## OH-terminated a-InGaZnO4, reconstructed, then dosed with HF at 3.4 nm⁻², recoil ejection of ZnF from the surface, ZnF (bridging ligands included) given a 8.927 eV kick normal to and out of the surface, 3 Zn-O and 1 F-Zn bonds to the surface, Zn lying 1.29 Å below the top atom, 1.16 nm² lateral cell, 0 K, one MD run, desorbing fragment = kicked atoms with retained ligands, minus any fragments that broke loose
r²SCAN molecular dynamics results
remark: may be off, as the trajectory didn't conserve energy well; a learned potential made the glass
upward displacement of the departing fragment at t = 11.8 fs: 0.53 Å
upward displacement of the departing fragment at t = 23.8 fs: 1.03 Å
upward displacement of the departing fragment at t = 35.8 fs: 1.50 Å
upward displacement of the departing fragment at t = 50.8 fs: 2.04 Å
upward displacement of the departing fragment at t = 67.3 fs: 2.53 Å
upward displacement of the departing fragment at t = 88.3 fs: 3.02 Å